Relaxed structures from a DFT study of SiH2Cl2 adsorbed on β-Si3N4(0001) with 6.0 Cl and 6.0 NH per nm²

They can include metastable forms and reference structures, such as a clean host or a free molecule. Learned potentials proposed many of the starting structures, and made any amorphous part.

A slab (Cl11H29N60Si46), relaxed in r2SCAN+rVV10 with the first 60 atoms held:
146
Lattice="13.1581 0 0 -6.5791 11.3953 0 0 0 30" pbc="T T F"
H 10.907 0.976 5
H 6.859 1.361 5
H 1.971 1.461 5
H 4.328 4.775 5
H 0.28 5.159 5
H 8.55 5.26 5
H -2.251 8.573 5
H 6.859 8.957 5
H 1.971 9.058 5
H 4.546 1.866 5.36
H -0.657 2.727 5.36
H 9.268 3.005 5.359
H -2.033 5.664 5.36
H 5.922 6.525 5.36
H 2.689 6.803 5.359
H 4.546 9.463 5.36
H -0.657 10.323 5.36
H -3.89 10.602 5.359
N 8.772 0 6.197
Si 10.487 0.212 6.197
Si 7.731 1.379 6.197
Si 1.52 2.207 6.197
N -0.203 2.392 6.197
N 4.609 2.426 6.197
N 8.752 2.779 6.197
N 2.193 3.798 6.197
Si 3.908 4.011 6.197
Si 1.152 5.177 6.197
Si 8.099 6.006 6.197
N -1.97 6.225 6.197
N 6.376 6.191 6.197
N 2.173 6.577 6.197
N -4.386 7.597 6.197
Si -2.672 7.809 6.197
Si 7.731 8.975 6.197
Si 1.52 9.804 6.197
N -0.203 9.989 6.197
N 4.609 10.023 6.197
N -4.406 10.375 6.197
N 4.386 0 7.649
N 10.985 1.02 7.649
N 1.97 1.372 7.649
N 6.782 1.406 7.649
Si 5.059 1.591 7.649
Si -1.152 2.42 7.649
Si 9.251 3.586 7.649
N -2.193 3.799 7.649
N 4.406 4.818 7.649
N 0.203 5.205 7.649
N 8.549 5.171 7.649
Si -1.52 5.389 7.649
Si 5.427 6.218 7.649
Si 2.672 7.384 7.649
N 4.386 7.597 7.649
N -2.173 8.617 7.649
N 1.97 8.969 7.649
N 6.782 9.003 7.649
Si 5.059 9.188 7.649
Si -1.152 10.017 7.649
Si -3.908 11.183 7.649
N 8.772 0 9.105
Si 10.489 0.205 9.098
Si 7.736 1.384 9.098
Si 1.513 2.209 9.098
N -0.214 2.389 9.098
N 4.617 2.419 9.097
N 8.755 2.79 9.098
N 2.193 3.799 9.105
Si 3.91 4.004 9.098
Si 1.157 5.183 9.099
Si 8.092 6.008 9.098
N -1.961 6.217 9.098
N 6.365 6.187 9.098
N 2.176 6.588 9.098
N -4.386 7.597 9.105
Si -2.67 7.802 9.098
Si 7.735 8.981 9.098
Si 1.513 9.806 9.098
N -0.214 9.986 9.097
N 4.618 10.015 9.099
N -4.404 10.387 9.097
N 6.785 1.389 10.55
N 1.983 8.98 10.55
N 4.385 0 10.645
N 10.968 1.026 10.55
N 1.982 1.384 10.55
Si 5.069 1.587 10.556
Si -1.16 2.413 10.558
Si 9.249 3.597 10.557
N -2.193 3.799 10.648
N 4.39 4.823 10.55
N 0.208 5.188 10.552
N 8.562 5.182 10.55
Si -1.509 5.386 10.558
Si 5.419 6.212 10.558
Si 2.67 7.395 10.558
N 4.386 7.597 10.648
N -2.189 8.622 10.55
N 6.786 8.986 10.551
Si 5.069 9.185 10.56
Si -1.161 10.011 10.555
Si -3.91 11.193 10.557
N -0.141 2.393 11.922
N 4.577 2.478 11.921
N 8.719 2.726 11.922
N 6.438 6.191 11.922
N -1.998 6.279 11.923
N 2.145 6.523 11.924
N -0.143 9.993 11.919
N 4.578 10.078 11.925
N -4.436 10.322 11.922
Si 10.465 0.222 11.993
Si 7.734 1.357 11.992
Si 1.538 2.223 11.993
Si 3.888 4.017 11.992
Si 1.158 5.155 11.994
Si 8.117 6.021 11.993
Si -2.692 7.817 11.992
Si 7.736 8.952 11.993
Si 1.535 9.822 11.989
N 8.772 0.001 12.06
N 2.194 3.798 12.061
N -4.384 7.597 12.059
H 4.577 1.95 12.784
H -0.597 2.659 12.785
H 9.178 2.988 12.785
H -1.998 5.751 12.787
H 5.982 6.459 12.785
H 2.606 6.781 12.787
H 4.584 9.554 12.792
H -0.6 10.257 12.783
H -3.979 10.586 12.785
Cl 10.963 1.108 13.793
Cl 2.046 1.348 13.797
Cl 6.723 1.351 13.797
Cl 4.395 4.892 13.794
Cl 8.628 5.147 13.797
Cl 0.149 5.151 13.8
Cl -2.19 8.697 13.796
Cl 2.034 8.941 13.79
Cl 6.724 8.945 13.795
Cl 3.142 6.866 16.533
Cl 4.535 9.909 16.527
H 1.783 9.33 17.113
Si 3.101 8.728 17.373
H 3.391 8.596 18.81

A slab (Cl11H29N60Si46), relaxed in r2SCAN+rVV10 with the first 60 atoms held:
146
Lattice="13.1581 0 0 -6.5791 11.3953 0 0 0 30" pbc="T T F"
H 10.907 0.976 5
H 6.859 1.361 5
H 1.971 1.461 5
H 4.328 4.775 5
H 0.28 5.159 5
H 8.55 5.26 5
H -2.251 8.573 5
H 6.859 8.957 5
H 1.971 9.058 5
H 4.546 1.866 5.36
H -0.657 2.727 5.36
H 9.268 3.005 5.359
H -2.033 5.664 5.36
H 5.922 6.525 5.36
H 2.689 6.803 5.359
H 4.546 9.463 5.36
H -0.657 10.323 5.36
H -3.89 10.602 5.359
N 8.772 0 6.197
Si 10.487 0.212 6.197
Si 7.731 1.379 6.197
Si 1.52 2.207 6.197
N -0.203 2.392 6.197
N 4.609 2.426 6.197
N 8.752 2.779 6.197
N 2.193 3.798 6.197
Si 3.908 4.011 6.197
Si 1.152 5.177 6.197
Si 8.099 6.006 6.197
N -1.97 6.225 6.197
N 6.376 6.191 6.197
N 2.173 6.577 6.197
N -4.386 7.597 6.197
Si -2.672 7.809 6.197
Si 7.731 8.975 6.197
Si 1.52 9.804 6.197
N -0.203 9.989 6.197
N 4.609 10.023 6.197
N -4.406 10.375 6.197
N 4.386 0 7.649
N 10.985 1.02 7.649
N 1.97 1.372 7.649
N 6.782 1.406 7.649
Si 5.059 1.591 7.649
Si -1.152 2.42 7.649
Si 9.251 3.586 7.649
N -2.193 3.799 7.649
N 4.406 4.818 7.649
N 0.203 5.205 7.649
N 8.549 5.171 7.649
Si -1.52 5.389 7.649
Si 5.427 6.218 7.649
Si 2.672 7.384 7.649
N 4.386 7.597 7.649
N -2.173 8.617 7.649
N 1.97 8.969 7.649
N 6.782 9.003 7.649
Si 5.059 9.188 7.649
Si -1.152 10.017 7.649
Si -3.908 11.183 7.649
N 8.772 0 9.105
Si 10.489 0.205 9.098
Si 7.736 1.384 9.098
Si 1.513 2.209 9.098
N -0.214 2.388 9.098
N 4.617 2.418 9.098
N 8.755 2.789 9.097
N 2.193 3.798 9.104
Si 3.909 4.004 9.098
Si 1.156 5.182 9.098
Si 8.092 6.008 9.098
N -1.962 6.217 9.098
N 6.365 6.187 9.098
N 2.175 6.588 9.098
N -4.386 7.597 9.105
Si -2.67 7.803 9.098
Si 7.735 8.981 9.099
Si 1.513 9.806 9.098
N -0.214 9.986 9.098
N 4.618 10.015 9.098
N -4.404 10.387 9.098
N 6.785 1.389 10.55
N 4.388 4.825 10.548
N 8.564 5.182 10.549
N 4.386 0 10.649
N 10.968 1.026 10.551
N 1.983 1.383 10.551
Si 5.068 1.588 10.558
Si -1.159 2.413 10.558
Si 9.249 3.596 10.557
N -2.193 3.798 10.649
N 0.206 5.187 10.55
Si -1.51 5.386 10.557
Si 5.419 6.211 10.558
Si 2.669 7.395 10.557
N 4.386 7.597 10.649
N -2.19 8.623 10.55
N 1.984 8.98 10.55
N 6.786 8.985 10.551
Si 5.069 9.184 10.558
Si -1.16 10.011 10.558
Si -3.91 11.193 10.558
N -0.141 2.389 11.923
N 4.579 2.483 11.922
N 8.72 2.724 11.921
N 6.44 6.189 11.922
N -2 6.279 11.922
N 2.139 6.524 11.922
N -0.141 9.988 11.922
N 4.58 10.078 11.923
N -4.439 10.322 11.923
Si 10.465 0.22 11.993
Si 7.735 1.354 11.991
Si 1.538 2.222 11.993
Si 3.884 4.021 11.991
Si 1.155 5.154 11.992
Si 8.118 6.021 11.991
Si -2.693 7.818 11.993
Si 7.734 8.952 11.994
Si 1.538 9.818 11.993
N 8.772 -0.001 12.06
N 2.192 3.799 12.058
N -4.385 7.597 12.06
H 4.575 1.957 12.787
H -0.598 2.657 12.786
H 9.181 2.985 12.784
H -1.998 5.752 12.786
H 5.983 6.449 12.787
H 2.601 6.784 12.785
H 4.579 9.549 12.787
H -0.598 10.251 12.786
H -3.982 10.587 12.787
Cl 10.963 1.101 13.797
Cl 6.718 1.347 13.792
Cl 2.054 1.352 13.798
Cl 4.382 4.912 13.786
Cl 0.143 5.147 13.796
Cl 8.632 5.146 13.794
Cl -2.192 8.697 13.797
Cl 2.049 8.945 13.797
Cl 6.723 8.941 13.798
H 7.597 3.295 16.157
Cl 4.848 2.666 16.714
Cl 6.21 5.732 16.785
Si 6.545 3.74 17.085
H 6.912 3.545 18.498

A slab (Cl11H29N60Si46), relaxed in r2SCAN+rVV10 with the first 60 atoms held:
146
Lattice="13.1581 0 0 -6.5791 11.3953 0 0 0 30" pbc="T T F"
H 10.907 0.976 5
H 6.859 1.361 5
H 1.971 1.461 5
H 4.328 4.775 5
H 0.28 5.159 5
H 8.55 5.26 5
H -2.251 8.573 5
H 6.859 8.957 5
H 1.971 9.058 5
H 4.546 1.866 5.36
H -0.657 2.727 5.36
H 9.268 3.005 5.359
H -2.033 5.664 5.36
H 5.922 6.525 5.36
H 2.689 6.803 5.359
H 4.546 9.463 5.36
H -0.657 10.323 5.36
H -3.89 10.602 5.359
N 8.772 0 6.197
Si 10.487 0.212 6.197
Si 7.731 1.379 6.197
Si 1.52 2.207 6.197
N -0.203 2.392 6.197
N 4.609 2.426 6.197
N 8.752 2.779 6.197
N 2.193 3.798 6.197
Si 3.908 4.011 6.197
Si 1.152 5.177 6.197
Si 8.099 6.006 6.197
N -1.97 6.225 6.197
N 6.376 6.191 6.197
N 2.173 6.577 6.197
N -4.386 7.597 6.197
Si -2.672 7.809 6.197
Si 7.731 8.975 6.197
Si 1.52 9.804 6.197
N -0.203 9.989 6.197
N 4.609 10.023 6.197
N -4.406 10.375 6.197
N 4.386 0 7.649
N 10.985 1.02 7.649
N 1.97 1.372 7.649
N 6.782 1.406 7.649
Si 5.059 1.591 7.649
Si -1.152 2.42 7.649
Si 9.251 3.586 7.649
N -2.193 3.799 7.649
N 4.406 4.818 7.649
N 0.203 5.205 7.649
N 8.549 5.171 7.649
Si -1.52 5.389 7.649
Si 5.427 6.218 7.649
Si 2.672 7.384 7.649
N 4.386 7.597 7.649
N -2.173 8.617 7.649
N 1.97 8.969 7.649
N 6.782 9.003 7.649
Si 5.059 9.188 7.649
Si -1.152 10.017 7.649
Si -3.908 11.183 7.649
N 8.772 0 9.105
Si 10.489 0.205 9.098
Si 7.736 1.384 9.098
Si 1.513 2.209 9.098
N -0.214 2.389 9.098
N 4.618 2.418 9.098
N 8.755 2.79 9.097
N 2.193 3.798 9.104
Si 3.909 4.004 9.098
Si 1.156 5.182 9.098
Si 8.092 6.008 9.098
N -1.962 6.217 9.098
N 6.365 6.187 9.098
N 2.176 6.588 9.098
N -4.386 7.597 9.105
Si -2.669 7.803 9.098
Si 7.736 8.981 9.098
Si 1.513 9.806 9.098
N -0.214 9.986 9.098
N 4.618 10.015 9.098
N -4.404 10.387 9.098
N 4.389 4.824 10.549
N 8.563 5.182 10.55
N 4.386 0.001 10.649
N 10.968 1.026 10.55
N 1.983 1.384 10.55
N 6.786 1.389 10.55
Si 5.069 1.588 10.559
Si -1.16 2.413 10.557
Si 9.248 3.596 10.557
N -2.194 3.798 10.648
N 0.206 5.187 10.55
Si -1.51 5.386 10.557
Si 5.419 6.211 10.557
Si 2.67 7.394 10.557
N 4.386 7.596 10.649
N -2.19 8.623 10.55
N 1.984 8.98 10.55
N 6.786 8.986 10.551
Si 5.069 9.184 10.558
Si -1.16 10.011 10.558
Si -3.91 11.193 10.558
N -0.142 2.392 11.922
N 4.58 2.482 11.925
N 8.72 2.725 11.922
N 6.439 6.189 11.922
N -2 6.28 11.922
N 2.139 6.524 11.922
N -0.14 9.988 11.922
N 4.58 10.077 11.923
N -4.438 10.322 11.923
Si 10.466 0.22 11.992
Si 7.736 1.354 11.991
Si 1.537 2.222 11.993
Si 3.884 4.02 11.991
Si 1.155 5.154 11.993
Si 8.118 6.022 11.99
Si -2.692 7.819 11.993
Si 7.734 8.953 11.993
Si 1.538 9.818 11.993
N 8.773 -0.001 12.059
N 2.192 3.798 12.059
N -4.385 7.598 12.059
H 4.572 1.955 12.789
H -0.598 2.657 12.785
H 9.184 2.982 12.784
H -1.994 5.754 12.787
H 5.983 6.458 12.784
H 2.596 6.787 12.786
H 4.579 9.549 12.786
H -0.598 10.251 12.786
H -3.982 10.588 12.787
Cl 10.965 1.101 13.797
Cl 2.047 1.349 13.795
Cl 6.719 1.341 13.792
Cl 4.379 4.916 13.788
Cl 0.144 5.147 13.797
Cl 8.632 5.149 13.796
Cl -2.192 8.697 13.796
Cl 2.05 8.945 13.796
Cl 6.723 8.943 13.797
H 6.83 3.713 15.853
Cl 4.431 2.306 16.575
Si 5.901 3.662 16.992
Cl 5.095 5.521 17.258
H 6.555 3.262 18.25

A slab (Cl11H29N60Si46), relaxed in r2SCAN+rVV10 with the first 60 atoms held:
146
Lattice="13.1581 0 0 -6.5791 11.3953 0 0 0 30" pbc="T T F"
H 10.907 0.976 5
H 6.859 1.361 5
H 1.971 1.461 5
H 4.328 4.775 5
H 0.28 5.159 5
H 8.55 5.26 5
H -2.251 8.573 5
H 6.859 8.957 5
H 1.971 9.058 5
H 4.546 1.866 5.36
H -0.657 2.727 5.36
H 9.268 3.005 5.359
H -2.033 5.664 5.36
H 5.922 6.525 5.36
H 2.689 6.803 5.359
H 4.546 9.463 5.36
H -0.657 10.323 5.36
H -3.89 10.602 5.359
N 8.772 0 6.197
Si 10.487 0.212 6.197
Si 7.731 1.379 6.197
Si 1.52 2.207 6.197
N -0.203 2.392 6.197
N 4.609 2.426 6.197
N 8.752 2.779 6.197
N 2.193 3.798 6.197
Si 3.908 4.011 6.197
Si 1.152 5.177 6.197
Si 8.099 6.006 6.197
N -1.97 6.225 6.197
N 6.376 6.191 6.197
N 2.173 6.577 6.197
N -4.386 7.597 6.197
Si -2.672 7.809 6.197
Si 7.731 8.975 6.197
Si 1.52 9.804 6.197
N -0.203 9.989 6.197
N 4.609 10.023 6.197
N -4.406 10.375 6.197
N 4.386 0 7.649
N 10.985 1.02 7.649
N 1.97 1.372 7.649
N 6.782 1.406 7.649
Si 5.059 1.591 7.649
Si -1.152 2.42 7.649
Si 9.251 3.586 7.649
N -2.193 3.799 7.649
N 4.406 4.818 7.649
N 0.203 5.205 7.649
N 8.549 5.171 7.649
Si -1.52 5.389 7.649
Si 5.427 6.218 7.649
Si 2.672 7.384 7.649
N 4.386 7.597 7.649
N -2.173 8.617 7.649
N 1.97 8.969 7.649
N 6.782 9.003 7.649
Si 5.059 9.188 7.649
Si -1.152 10.017 7.649
Si -3.908 11.183 7.649
N 8.772 0 9.104
Si 10.488 0.205 9.098
Si 7.736 1.383 9.098
Si 1.512 2.209 9.098
N -0.214 2.389 9.098
N 4.617 2.418 9.097
N 8.754 2.79 9.097
N 2.193 3.799 9.105
Si 3.909 4.004 9.098
Si 1.157 5.182 9.098
Si 8.091 6.008 9.098
N -1.962 6.217 9.098
N 6.364 6.187 9.098
N 2.176 6.588 9.098
N -4.386 7.597 9.105
Si -2.67 7.802 9.098
Si 7.735 8.981 9.098
Si 1.513 9.806 9.098
N -0.214 9.985 9.098
N 4.618 10.016 9.098
N -4.404 10.386 9.097
N 10.968 1.026 10.549
N 6.785 1.389 10.55
N 1.983 1.383 10.55
Si 5.069 1.586 10.556
Si -1.16 2.413 10.557
Si 9.248 3.597 10.557
N -2.194 3.799 10.648
N 4.39 4.823 10.55
N 0.207 5.188 10.551
N 8.561 5.182 10.551
Si -1.51 5.386 10.558
Si 5.418 6.212 10.558
Si 2.669 7.395 10.558
N 4.386 7.598 10.649
N -2.189 8.621 10.551
N 1.983 8.98 10.551
N 6.786 8.986 10.55
Si 5.069 9.185 10.559
Si -1.16 10.009 10.557
Si -3.909 11.193 10.556
N -2.193 11.394 10.646
N -0.141 2.392 11.921
N 4.576 2.476 11.92
N 8.718 2.727 11.922
N 6.436 6.192 11.924
N -2.001 6.278 11.923
N 2.143 6.523 11.923
N -0.142 9.988 11.922
N 4.579 10.079 11.924
N -4.436 10.321 11.921
Si 10.464 0.222 11.992
Si 7.734 1.356 11.992
Si 1.537 2.221 11.992
Si 3.886 4.016 11.991
Si 1.157 5.154 11.993
Si 8.115 6.021 11.993
Si -2.693 7.816 11.993
Si 7.737 8.953 11.99
Si 1.537 9.819 11.994
N 8.771 0.001 12.059
N 2.193 3.797 12.059
N -4.386 7.596 12.061
H 4.578 1.949 12.784
H -0.598 2.655 12.785
H 9.18 2.986 12.784
H -2.001 5.749 12.786
H 5.979 6.457 12.787
H 2.602 6.786 12.787
H 4.567 9.549 12.787
H -0.599 10.254 12.786
H -3.979 10.585 12.785
Cl 10.96 1.114 13.79
Cl 2.043 1.347 13.797
Cl 6.721 1.349 13.796
Cl 4.391 4.887 13.794
Cl 0.146 5.149 13.798
Cl 8.624 5.148 13.798
Cl -2.193 8.695 13.798
Cl 2.054 8.949 13.796
Cl 6.723 8.953 13.793
Cl 4.284 7.298 16.31
Cl 5.1 10.499 16.786
H 6.877 8.26 17.086
Si 5.468 8.581 17.371
H 5.131 8.448 18.799
